Computed values

- Cl/Si0.5Ge0.5(100)-(2×1) (two Cl per dimer, one on each atom), reaction SiH3Me → SiH2Me* + H* (SiH3Me = methylsilane), 1.22 nm² surface unit cell, gas-phase pressure of 10 Pa: transition-state theory on r2SCAN+rVV10 (remark: this method missed its lab check on sticking probabilities; one random arrangement of the alloy; with estimated vibrations) log10 of the prefactor of the reaction from the adsorbed state in s⁻¹ (250 °C) 11.0, log10 of the rate constant of the reaction from the adsorbed state in s⁻¹ (250 °C) -6.3
- amorphous In-Zn oxide (In:Zn = 1:5), O atom (bonded to 2 In and 2 Zn at 2.05 to 2.26 Å), defect-free, quenched sample 2: HSE06 on r2SCAN geometries (remark: such values missed their lab check; a learned potential made the glass) quadrupole coupling C_Q of ¹⁷O 3.12 MHz
- Os2Al3 (I4/mmm): RPBE (remark: not checked against measurements) product ρλ of resistivity and mean free path (constant mean free path, along a) 12.2 ×10⁻¹⁶ Ω m², product ρλ of resistivity and mean free path (constant mean free path, along c) 41.0 ×10⁻¹⁶ Ω m², product ρλ of resistivity and mean free path (constant mean free path, averaged over directions) 15.9 ×10⁻¹⁶ Ω m²
- gas-phase ion-pair formation e⁻ + OEt → MeCHO⁺ + H⁻ + e⁻, parent molecule: ethoxyl radical: r2SCAN-D4//ωB97X-D3(BJ) (remark: not checked against measurements; a structure keeps a stray imaginary mode) thermochemical threshold energy at 0 K 10.04 eV
- free pair of neutral sodium and titanium atoms, lowest-energy electronic solution found, classical scattering integral over the repulsive part of the pair potential, energy as ECM: scalar-relativistic CCSD(T) (remark: not checked against measurements; less sure, as one determinant describes the pair poorly) momentum-transfer cross section (at 100 eV) 2.90 Å², momentum-transfer cross section (at 300 eV) 1.49 Å², momentum-transfer cross section (at 1000 eV) 0.690 Å², momentum-transfer cross section (at 3000 eV) 0.299 Å²
- NiHg4 (Im-3m), r2SCAN structure: LAK + Boltzmann transport with a constant mean free path (remark: the same calculation in r2SCAN missed its lab check) apparent carrier density from the size of the mean Hall coefficient at 295 K 0.828 ×10²² cm⁻³, Hall mobility at 295 K per nm of mean free path 3.01 cm²/(V s)
- amorphous In2O3 (a-In2O3), In atom (bonded to 6 O; to 5 O without the defect; 3.78 Å from the defect) at interstitial H (charge +1; as a hydroxyl; nearest metals In at 2.6 Å, In at 2.6 Å, In at 2.8 Å, In at 2.8 Å and In at 3.5 Å): r²SCAN (remark: such values missed their lab check, which had only other elements; a learned potential made the glass) quadrupole coupling C_Q of ¹¹⁵In -326 MHz, field-gradient asymmetry η 0.70
- a-Si3N4 surface bearing 4.3 NH2 groups and 4.3 NH groups per nm², MoO2Cl2 adsorbed on a full inhibitor layer of benzoic acid (bound by PhCOOH + NH2* → C7H5O2* + NH3; 4.3 per nm²), less one molecule per cell,, cell footprint 1.16 nm²: optB88-vdW//r2SCAN+rVV10 (remark: not checked against measurements; one patch of a glass that a learned potential made; the slab has a lower form) molecular adsorption energy (negative if bound) -0.76 eV
- wurtzite ZnO:In with 12.5% cation-site substitution and 6.25% of cation sites vacant for charge compensation, fully relaxed Zn39In6O48 supercell, one special quasi-random structure: PBEsol (remark: not checked against measurements; the gap is narrow, which makes responses unsure) static permittivity perpendicular to c (at fixed strain) 10.55, static permittivity along c (at fixed strain) 12.52
- Ru(0001) + (2×2)-O_hcp at θ = 1/4, aniline adsorbed, 1.01 nm² surface unit cell, gas-phase pressure of 10 Pa: transition-state theory on r2SCAN+rVV10 (remark: not checked against measurements) log10 of the equilibrium fractional coverage by the intact molecule, ignoring reactions (250 °C) 0.0
- amorphous HfO2 film surface carrying 6.7 fluorine atoms per nm², reaction Hf(py)2* + 4 F* → Hf vacancy + HfF4(py)2(g) (py = pyridine) at a top Hf atom (originally bonded to 5 F and 1 O), simulation cell with a 1.19 nm² cross-section parallel to the surface: rev-vdW-DF2//r2SCAN+rVV10 (remark: not checked against measurements; a state may be metastable; one patch of a glass that a learned potential made; the surface is metastable, as it has a lower form) desorption energy of the etch product 3.57 eV
- gas-phase dissociation WCl5(SMe2) → WCl4(SMe2) + Cl: PBE0-D3(BJ)//ωB97X-D3(BJ) (remark: not checked against measurements) bond dissociation energy at 0 K 2.66 eV
- α-cristobalite SiO2(101) slab bearing 4.9 single silanols (≡Si-OH) per square nanometer of surface, band of the Si-O stretch of O bonded to two Si (mixed with the O-Si stretch of SiH3 bonded to O; one mode per cell) at the reacting site after the step O-H* + SiH3(NiPr2) → O-SiH3* + HNiPr2, cell covering 1.6 square nanometres: rev-vdW-DF2 (remark: such values missed their lab check in r2SCAN+rVV10; the product may have lower forms) harmonic wavenumber 1087 cm-1
- zinc-blende GaP (F-43m), interstitial Ti, with the pure elements as reservoirs: rev-vdW-DF2 with HSE06 band edges (remark: a lower state may be missing; not checked against measurements) formation energy with Fermi level in mid gap 2.07 eV, most stable charge with Fermi level in mid gap 1 e
- decomposition of the AlCl adsorbate to Al and Cl adatoms on rhodium (111): rev-vdW-DF2 Al-Cl distance in the transition state (breaking bond) 2.71 Å, magnitude of the transition state's imaginary frequency (rigid slab) 74 cm-1, net Bader charge on the adsorbate in the transition state 0.76 e, zero-point correction to the forward barrier -0.02 eV
- CHCCCH* → CHCCC* + H* on Mo(110): rev-vdW-DF2 (remark: not checked against measurements) reaction energy (each species adsorbed separately) -0.17 eV
- Ni3Te2 (P21/m), r2SCAN structure, axes b < a < c: LAK + Boltzmann transport with a constant relaxation time (remark: the same calculation in r2SCAN missed its lab check on Hall coefficients for a constant mean free path; a component's sign depends on the scattering that is assumed) ordinary weak-field Hall coefficient at 295 K (negative if electron-like) (averaged over directions) 1.88 ×10⁻¹⁰ m³/C
- monoclinic ZrO2 (P21/c), Cr on Zr's site, in its lowest form at each charge: DD-r2SCAN (remark: not checked against measurements) transition level above valence band (-1/-2) 4.95 eV, pressure coefficient of the transition level's height above the valence band (-1/-2) 35 meV/GPa, pressure coefficient of the transition level's depth below the conduction band (-1/-2) -33 meV/GPa
- Hf0.5Zr0.5O2 with the monoclinic P21/c structure, Ga acceptors on 12.5% of the cation sublattice, O-site vacancies (3.12%) providing charge compensation, lattice-matched to the polar phase's (111) plane under +2% biaxial strain, own minimum-energy orientation, cation disorder from a single Hf14Zr14Ga4O62 SQS: r2SCAN+rVV10 mean Bader charge of Ga 2.00 e, mean Bader charge of Hf 2.71 e, mean Bader charge of Zr 2.67 e, mean Bader charge of O -1.34 e
- reaction ZrHCl3(g) + e⁻ → ZrHCl2⁺(g) + Cl(g) + 2e⁻: PBE0-D3(BJ)//ωB97X-D3(BJ) (remark: not checked against measurements) thermochemical threshold energy at 0 K 12.66 eV
- clean (100) surface of silicon with p(2×2) ordering of buckled dimers, surface Si atom (bonded to 3 Si, and to Cl of the adsorbate; 0.4 Å below the adsorbate-free surface's top heavy atom; one of 2 alike) beside intact adsorbed GaCl3, coverage 0.85 × 10¹⁴ cm⁻²: r2SCAN+rVV10 (remark: partly dissociated, with a bond stretched by over 18%; at best metastable, as a reacted form is lower) shortest bond length Si-Si 2.34 Å, longest bond length Si-Si 2.49 Å, bond length Si-Cl (to the adsorbate) 2.27 Å
- SiI3N(CH3)2 adsorbed on Si-terminated NbSi2(10-12): rev-vdW-DF2 (remark: this method missed its lab check on binding energies) harmonic free energy of adsorption at 10 Pa (200 °C) 0.43 eV, harmonic free energy of adsorption at 10 Pa (300 °C) 0.74 eV, harmonic free energy of adsorption at 10 Pa (400 °C) 1.04 eV
- the gas-phase reaction Se(nPr)2 → SeH(nPr) + propene: r2SCAN-D4//PBE0-D3(BJ) (remark: not checked against measurements) activation enthalpy at 298 K (one step) 249.3 kJ/mol
- clean TiN(100) surface, inhibitor layer of aniline (bound by aniline → C6H6N* + ½ H2), cell footprint 1.78 nm²: r2SCAN+rVV10 (remark: this method missed its lab check on layers' densities and losses; its electronic state is in doubt) saturation coverage (until sites run out or further molecules gain over 0.7 eV less than the first) 4.5 molecules per nm²